DFT results

Mn2 Mo1 Si1 (Fm-3m, #225) by r2SCAN → cell volume per atom 11.9 Å^3/atom
Ca4 N4 S1 Se1 (C2, #5) by PBEsol+D3(BJ) → cell volume per atom 16.5 Å^3/atom